crystalline MoTiN<sub>2</sub> deposited on amorphous HfSiO<sub>4</sub>, with 2 O/nm² at the interface was studied in r²SCAN (remark: a learned potential made the glass; this method failed its lab check), where its effective work function equals 4.822 eV.
the interface between Co(0001) and MoN-ended MoN(11−20) (δ-MoN type) was studied in r2SCAN+rVV10, where its spacing equals 1.92 Å.
Within r2SCAN+rVV10, Ag(111) on Ti-ended CaTiO3(010) (orthorhombic perovskite structure) (remark: this method failed a lab check: a work of adhesion's change between two substrates) is found to have a work of separation of 0.85 J/m², a work of adhesion (at most twice the metal's surface energy) of 0.85 J/m² and a contact angle of 108 degrees.
a ML WS<sub>2</sub> channel with an amorphous P<sub>0.6</sub>Zr<sub>0.4</sub>O<sub>2.3</sub> dielectric was studied in r2SCAN with hybrid band edges (remark: a learned potential made the glass; this method failed its lab check), where its electron barrier equals 1.381 eV and its hole barrier equals 4.11 eV.
amorphous Al0.5Hf0.5O1.07N0.46 on GaN was studied in r2SCAN with hybrid band edges (remark: a learned potential made the glass; this method failed a lab check: barrier for electrons), where its electron barrier equals 1.468 eV.
Within r2SCAN+rVV10, Cmce CoGe2(110) on P63/mmc Zr2N2S(0001) (remark: this method failed a lab check: work of separation) is found to have a work of separation of 1.35 J/m².
Within r²SCAN, Cd<sub>3</sub>Ga deposited on amorphous Al<sub>2</sub>O<sub>3</sub> (remark: a learned potential made the glass; this method failed a lab check: effective work function on HfO₂) is found to have an effective work function of 3.845 eV.
F as an interstitial at the interface of CoSi2(001) on Si0.5Ge0.5(001) (1.62×10¹⁴ per cm²) was studied in HSE06 (remark: another sort of site lies lower; the contact is strongly strained; a lone dopant may differ; an idealized interface; the same calculation in r2SCAN failed its lab check), where its energy relative to the main interface site (as an interstitial, in the interior of Si0.5Ge0.5) equals 1.35 eV, its energy relative to the main interface site (in place of Ge, in the first atomic layer of Si0.5Ge0.5) equals -0.09 eV, its energy relative to the main interface site (as an interstitial, in the interface) equals 0.00 eV and its energy relative to the main interface site (as an interstitial, in the interior of CoSi2) equals 1.99 eV.